Simulation summary

Formula & Space group & Case & Functional & Remark & Result \\
\hline
methylated a-SiO$_{2}$ representing SiOCH, with surface densities of 2.8 nm⁻² for Si-CH$_{3}$ and 1.4 nm⁻² for OH & - & reaction O-H* + Ru(EtCp)2 → O-Ru(EtCp)* + EtCpH (Ru(EtCp)2 = bis(ethylcyclopentadienyl)ruthenium) at a full inhibitor layer of 1,3-dimethylimidazol-2-ylidene (bound by IMe + H* → C5H9N2*; 0.7 per nm²), 1.45 nm² cell, gas at 10 Pa & transition-state theory on ωB97M-V//r2SCAN+rVV10 & not checked against measurements; one patch of a glass that a learned potential made; the slab may have a lower form; with estimated vibrations & log10(net TOF / s⁻¹) at 150 °C, without competing reactions -21.6; log10(net TOF / s⁻¹) at 250 °C, without competing reactions -16.9; log10(net TOF / s⁻¹) at 350 °C, without competing reactions -14.2 \\
Si(CH$_{3}$)$_{2}$F–OSiH$_{3}$ + HF (aqueous Si–O cleavage, low-k organosilicate cluster model) & - & 3 further explicit waters, etchant at 1 mol/L, associative path & PBE0-D3(BJ)/SMD//B3LYP-D4 & this method missed its lab check & Gibbs free energy of the reactant complex relative to the separated reactants at 25 °C 28.9 kJ/mol; Gibbs free energy of the first transition state (Si-F bond formation and 2 H transfers) relative to the separated reactants at 25 °C 68.6 kJ/mol; relative Gibbs energy of the intermediate adduct (25 °C, separated reactants taken as zero) 70.8 kJ/mol; free-energy change from the separated reactants to the second transition state (Si–O bond scission accompanied by hydrogen transfer) at 25 °C 71.6 kJ/mol; product-complex free energy at 25 °C, referenced to the free reactants 23.5 kJ/mol \\
diamond(111) with each topmost C atom bonded to one H atom & - & band of the C-H stretch of CH bonded to three C (mixed with the motion of the slab's own bonds; 16 modes per cell), 0.9 nm² cell & r2SCAN+rVV10 & - & intensity-weighted average harmonic wavenumber 2949 cm^-1; Morse-corrected vibrational frequency 2813 cm^-1; ν̃_harm with H replaced by ²H 2168 cm^-1 \\
a-InGaZnO$_{4}$ (low density, 5.53 g/cc) & - & O atom (bonded to 1 In, 1 Ga and 1 Zn; 3.10 Å from the defect) at an O vacancy (charge 0; the missing O was bonded to 2 In and 2 Ga; nearest metals Ga at 1.7 Å, In at 1.8 Å, In at 2.4 Å, Ga at 2.5 Å and In at 3.3 Å) & LAK on r2SCAN geometries & such values missed their lab check; a learned potential made the glass & ¹⁷O QCC (C_Q) -4.63 MHz \\
Cu$_{2}$O(100) with 5.6 bridging OH/nm² (model of native copper oxide) & - & reaction Mo(MeCp)(CO)2(NO) → Mo(MeCp)(CO)(NO)* + CO (Mo(MeCp)(CO)2(NO) = dicarbonyl(methylcyclopentadienyl)(nitrosyl)molybdenum), 1.43 nm² cell, gas at 10 Pa & transition-state theory on rev-vdW-DF2//r2SCAN+rVV10 & this method missed its lab check on sticking probabilities; with estimated vibrations & log10(net TOF / s⁻¹) at 150 °C, without competing reactions -12.4; log10(net TOF / s⁻¹) at 250 °C, without competing reactions -10.4; log10(net TOF / s⁻¹) at 350 °C, without competing reactions -9.0; log10(net TOF / s⁻¹) at 450 °C, without competing reactions -8.0 \\
amorphous In-Ga-Zn oxide (In:Ga:Zn = 4:2:3) & - & O atom (neighbours Zn at 2.00 Å (which has 5 O), In at 2.11 Å (5 O), In at 2.12 Å (5 O), Ga at 2.15 Å (4 O); 2.66 Å from the defect) at an O vacancy holding one H (charge +1; as H on metal; the missing O was bonded to 2 In and 1 Ga; nearest metals Ga at 1.7 Å, In at 2.2 Å, In at 2.3 Å, Zn at 2.7 Å and Zn at 3.5 Å) & HSE06 on r2SCAN geometries & such values missed their lab check; a learned potential made the glass & ¹⁷O QCC (C_Q) -2.96 MHz; asymmetry parameter η of the electric field gradient tensor 0.68 \\
silicon & - & pair made of carbon in an interstitial position and fluorine in an interstitial position, charge 0, spin 1/2, about Cs symmetry, nucleus: Si with 1 F at 1.66 Å, 1 C at 1.79 Å and 2 Si at 2.31 Å, 1.79 Å from the atom with the most spin & DD-PBE0 on HSE06 geometries & sensitive to the k-mesh; the isotropic part lacks core polarization & Si-29 contact hyperfine constant 31.3 MHz; silicon-29 dipolar hyperfine coupling constant (A∥ − A$_{iso}$)/2 -0.17 MHz \\
gas-phase reaction SiPh(OMe)3 + HF → SiF(OMe)3 + C6H6 & - & - & r2SCAN-D4//PBE0-D3(BJ) & not checked against measurements & enthalpy change of the reaction at 298 K -147.8 kJ/mol \\
gaseous CoH2F & - & name: fluorodihydridocobalt & CCSD(T)//ωB97X-D3(BJ) & not checked against measurements; a ground state's spin is unsure; a species has a lower, rearranged form & ionization energy without geometry relaxation 10.06 eV; vertical electron affinity (VEA) 1.37 eV \\
the gas-phase reaction Hf(vinyl)(OMe)3 → HfH(OMe)3 + C2H2 & - & - & transition-state theory on CCSD(T)//PBE0-D3(BJ) & not checked against measurements & log10 of the first-order rate coefficient at the high-pressure limit, in s⁻¹, at 200 °C -9.6; log10 of the first-order rate coefficient at the high-pressure limit, in s⁻¹, at 300 °C -5.6; log10 of the first-order rate coefficient at the high-pressure limit, in s⁻¹, at 400 °C -2.7 \\
bare NiSi(010), in the setting Pnma, whose b is the shortest axis & - & surface Ni atom (bonded to 4 Si, and to O of the adsorbate; level with the adsorbate-free surface's top heavy atom) beside reacted O3 (split into O (on Si) and 2 × O (on Ni and Si)), coverage 0.89 per nm² & RPBE ΔSCF on r2SCAN+rVV10 geometries & its lab check passed, but had no case like this; the thin slab distorts; the surface is metastable, as it has a lower form; its calibration, in a metal, may not carry over; other products may be lower & binding energy E$_{b}$ of the nickel 2p3/2 level with respect to the Fermi energy after calibration to one experimental line 852.52 eV \\
Al(C$_{2}$H$_{5}$)$_{3}$* on Al/Ni-terminated NiAl(110) precovered with 12.8 Al*/nm² & - & 0.94 nm² cell & optB88-vdW//rev-vdW-DF2 & the same calculation in rev-vdW-DF2 missed its lab check on clean surfaces; an adsorbed state may be short-lived & surface binding energy of the adsorbate, E$_{b}$ (negative if bound) -1.41 eV; change in E$_{ads}$ with respect to the pristine surface (positive = less strongly bound) -0.16 eV \\
amorphous indium gallium zinc oxide with an atomic ratio of In:Ga:Zn = 1:3:2 & - & O atom (bonded to 3 Ga; 2.85 Å from the defect) at an O vacancy holding two H (charge +2; as one H on metal and a hydroxyl; the missing O was bonded to 1 In, 1 Ga and 2 Zn; nearest metals Ga at 1.7 Å, Zn at 2.1 Å, Zn at 2.3 Å, In at 2.8 Å and Ga at 3.5 Å) & HSE06 on r2SCAN geometries & such values missed their lab check; a learned potential made the glass & ¹⁷O QCC (C_Q) 6.45 MHz \\
c-boron nitride & - & hydrogen dopant on a nitrogen site, charge +1, 1 unpaired electron, no free-carrier scattering, 1e20 defects/cm³ & PBEsol (partly with r2SCAN force constants) + T-matrix and Boltzmann transport & the same calculation in r2SCAN missed its lab check on dopants that give free carriers; the defect's scattering is probably a little low; leaves out scattering by the defect's spin or reorientation; from a small supercell, whose images affect the defect strongly & average phonon-defect scattering rate at 3 THz 0.90 ns⁻¹; average phonon-defect scattering rate at 4 THz 3.2 ns⁻¹; average phonon-defect scattering rate at 6 THz 21 ns⁻¹; average phonon-defect scattering rate at 8 THz 97 ns⁻¹; average phonon-defect scattering rate at 12 THz 270 ns⁻¹; average phonon-defect scattering rate at 16 THz 180 ns⁻¹ \\
isolated Br⁰–Nb⁰ atom pair & - & lowest electronic state found, spin-unrestricted & scalar-relativistic CCSD(T) & unlike r2SCAN's & net number of unpaired electrons at 1.3 Å 2; net number of unpaired electrons at 1.4 Å 2; net number of unpaired electrons at 1.5 Å 2; net number of unpaired electrons at 1.6 Å 2 \\
Hf-doped wurtzite AlN with Hf on 6.25% of cation sites and charge-compensating vacancies on 2.08% of cation sites & - & (0001) film at -2% biaxial strain, one quasi-random Al44Hf3N48 cell & LDA & the same calculation in HSE06 missed its lab check & theoretical bandgap energy (counting any defect levels) 2.63 eV \\
aluminum nitride & - & carbon dopant on a nitrogen site, charge 0, spin 1/2, about Cs symmetry, nucleus: Al with 4 N at 1.89 to 1.92 Å, 4.79 Å from the atom with the most spin & PBEsol on HSE06 geometries & - & ²⁷Al nuclear quadrupole coupling constant (NQCC) 2.97 MHz; integrated spin magnetization in the atom's Voronoi volume 0.006 electrons \\
amorphous oxide of In and Ga in the atomic ratio 3:1 & - & O atom (bonded to 3 In; to 4 In without the defect; 3.36 Å from the defect) at an O vacancy holding one H (charge +1; as H on metal; the missing O was bonded to 2 In and 1 Ga; nearest metals Ga at 1.8 Å, In at 2.6 Å, In at 2.6 Å, Ga at 2.9 Å and In at 3.6 Å) & r2SCAN & such values missed their lab check; a learned potential made the glass; the sign means little, as η is near 1 & ¹⁷O QCC (C_Q) 3.41 MHz; asymmetry parameter η of the electric field gradient tensor 0.99 \\
beta-MoSi2 & P6222 & Se on Si's site & DD-RSH-CAM & a charge may not be stable; this method missed its lab check & highest thermodynamically stable charge state 2 e \\
perovskite SrTiO3 with 1 Mg for Ti and 2 Nb for Ti in 8 formula units & - & lowest arrangement found, stress-free, space group P1, pseudocubic axes a ≤ b ≤ c & PBEsol on r2SCAN+rVV10 geometries & not checked against measurements; its symmetry isn't settled & average Born effective charge of Nb along the a axis 6.98 e; mean niobium dynamical effective charge along the b axis 6.97 e; mean niobium Born dynamical charge along c 7.99 e; average Born effective charge of Ti along the a axis 7.06 e; mean titanium dynamical effective charge along the b axis 7.04 e; mean titanium Born dynamical charge along c 6.34 e \\
bare Ru(0001) versus methylated amorphous SiO2 (a model of SiOCH), with 2.8 Si-CH3 and 1.4 OH per nm² & - & initial uptake of bis(acetylacetonato)dicarbonylruthenium after the inhibitor aniline (100 Pa; a layer with a one-molecule gap in each cell wherever it stays), precursor at 10 Pa & transition-state theory on rev-vdW-DF2//r2SCAN+rVV10 (no better than guessing on published processes) & this method missed its lab check on sticking probabilities; first steps on ideal surfaces, not a film's selectivity; one patch of a glass that a learned potential made; the slab may have a lower form; this approach missed its lab check on selectivity; uptake on Ru(0001) may be too high; uptake on SiOCH is rough & log10 of the relative uptake rate on Ru(0001) versus SiOCH at 150 °C 12.4; log10 of the relative uptake rate on Ru(0001) versus SiOCH at 250 °C 11.4; log10 of the relative uptake rate on Ru(0001) versus SiOCH at 350 °C 10.7 \\
cubic molybdenum & #229 & kink site on a step edge running along [001] on the (110) face, unreconstructed, from the vicinal (10 5 -1) surface with kinks 7.8 Å apart and terraces 6.6 Å wide, for the Mo atom with 7 neighbours within 3.25 Å & PBEsol & - & outward relaxation perpendicular to the vicinal surface relative to the bulk-terminated position -0.24 Å; mean bond strain with respect to the bulk crystal -4.0 %; centre of the occupied d band (ε$_{d}$ − E$_{F}$) -2.13 eV \\
hexagonal Hf-Ir-Sn compound HfIrSn & #189 & r2SCAN structure & r2SCAN + spin-orbit coupling + Boltzmann transport with a constant mean free path & the same calculation in r2SCAN missed its lab check; so anisotropic that a polycrystal's value can lie far from the mean; numerically unsure, as it hardly conducts in one direction & weak-field ordinary Hall coefficient at 295 K with the magnetic field along the a axis 21.2 ×10⁻¹⁰ m³/C; ordinary part of the weak-field Hall coefficient at 295 K for H//c (R$_{H}$ < 0 if electron-like) 156 ×10⁻¹⁰ m³/C; 295 K ordinary Hall coeff. (low field, avg. over directions, − for electrons, + for holes) 66.3 ×10⁻¹⁰ m³/C \\
perovskite-phase SrTiO$_{3}$ with 1 yttrium and 1 tantalum co-substituted for titanium in every 4 formula units & - & lowest arrangement found, stress-free, space group P1, pseudocubic axes a ≤ b ≤ c & r2SCAN+rVV10 & not checked against measurements; the cell is polar, so this may be a frozen ferroelectric's response; omits the quantum motion that keeps real SrTiO3 non-polar; includes local shifts around the defects & ionic dipole moment per unit volume from formal charges 18.5 μC/cm2 \\